Task: estimate the HISS result for an Y2V2O7(110) slab (C2/m, monoclinic) (thickness t = 10.7 Å).
Answer: electron affinity (EA) 2.16 eV

Task: estimate the r2SCAN result for a Br_Cl center in a sheet of lithium hafnium chloride (Li2HfCl6) (1 in every 24 substituted).
Answer: electron affinity (EA) 3.76 eV

Task: estimate the SOGGA result for a CsYCdBr6(11-20) slab (P312, trigonal) (thickness t = 7.2 Å).
Answer: electron affinity (EA) 3.26 eV

Q: What does HSE06 give for a Ba3In2O4S2(101) slab (I4/mmm, tetragonal) (thickness t = 8.4 Å)?
A: The electron affinity (EA) is 3.57 eV.

Task: estimate the HISS+SOC result for the (001) surface of LaScO3 (P21/m) (6.4 Å film).
Answer: electron affinity (EA) 1.43 eV

Task: estimate the TASK result for the (110) surface of AgAlO2 (I-42d) (10.5 Å film).
Answer: electron affinity (EA) 3.60 eV

Task: estimate the r2SCAN result for a Na4GaI5(110) slab (C2/m, monoclinic) (thickness t = 8.6 Å).
Answer: electron affinity (EA) 2.11 eV

Task: estimate the HISS result for a K2NaNbSe4(100) slab (I-42m, tetragonal) (thickness t = 8.0 Å) (remark: doubtful: the cells may differ in a second way, such as a distortion that only some of them made, so their differences needn't come from the stated change).
Answer: electron affinity (EA) 3.65 eV